DFT results

At the HSE level, Ca₃GaP₃ (space group Pnma) shows a calculated direct band gap of 1.29 eV and a calculated E_g (with SOC) of 1.28 eV.

According to HSE, Ba₃PuO₆ (space group P2₁/c) has a calculated direct band gap of 2.87 eV.

At the HSE level, Fr2TlYF6 (space group Fm-3m) shows a calculated direct band gap of 6.24 eV, a calculated E_g (with SOC) of 5.75 eV and a calculated minimum direct band gap with spin-orbit coupling of 5.98 eV.

At the HSE level, Cs₂AgFeBr₆ (space group Fm3̄m) shows a calculated direct band gap of 1.65 eV.